Simulation summary

- elementary step CH2N* + * → HCN* + H* on Ru(10-11): optB88-vdW//rev-vdW-DF2 (remark: the same calculation in rev-vdW-DF2 missed its lab check) activation barrier from the adsorbed reactant 0.50 eV
- elementary step cyclo[C(CCH)CCHCHCHCH]* → cyclo[C(C)CCHCHCHCH]* + CH* over Mo(110): rev-vdW-DF2 (remark: this method missed its lab check) activation barrier from the adsorbed reactant 1.12 eV